Within HSE, a Cr substitutional on Li in Pb₃Li₁₄Rb₂O₁₄ (space group Immm, no. 71) (8l Wyckoff site, x = 0, y = 0.35, z = 0.27) (remark: further charges may be stable) is found to have a (0/2-) thermodynamic transition level above the valence band edge of 3.27 eV and a (0/2-) thermodynamic transition level below the conduction band edge of 0.16 eV.

Within r2SCAN with HSE06 band edges, P on S's site in AgCuS (space group Pnma) is found to have a (0/-) thermodynamic transition level above the valence band edge of 0.03 eV and a (0/-) thermodynamic transition level below the conduction band edge of 1.19 eV.

Within r²SCAN, a C–vacancy defect pair (C_Si–V_Si) in zinc-blende Si₀.₅Ge₀.₅ (ordered alloy structure) (remark: C_Si–v_Si(0) can rearrange into a lower defect; C_Si–v_Si can rearrange into a lower defect) is found to have a (+/0) thermodynamic transition level above the valence band edge of 0.03 eV and a (0/-) thermodynamic transition level above the valence band edge of 0.20 eV.

Within r²SCAN, the (21-34) surface of La6MoO12 (space group R-3) (ending in 2 O over La6MoO8, from the bulk band edges) is found to have a conduction band minimum below the vacuum level of 2.3 eV.

BaGaBO₃F₂(10-12) surface (space group P6₃/m, no. 176) (top layer F (out of OF), then O (out of OF) and F) was studied in r²SCAN, where its calculated energy gap at the surface equals 4.15 eV.

Within r2SCAN+rVV10 with HSE06 band edges, a Bi monovacancy in InBiBa₂S₅ (space group Cmc2₁, no. 36) (growth conditions most conducive to defect formation) (remark: further charges may be stable) is found to have an E_form (E_F at midgap) of 1.48 eV.

A C–Zr defect pair (C_N–Zr_Al) in AlN was studied in HSE, where its total magnetization for charge state q = +3 equals 1 Bohr magnetons, its total magnetization for charge state q = +1 equals 1 Bohr magnetons, its total magnetization for charge state q = 0 equals 0 Bohr magnetons and its total magnetization for charge state q = -1 equals 1 Bohr magnetons.

CaAs(10-10) surface (space group P-62m, no. 189) (top layer Ca, then 2 As, Ca and Ca₂As₂) was studied in r2SCAN+rVV10, where its Δz of surface Ca (positive away from the slab center) equals -0.21 angstrom.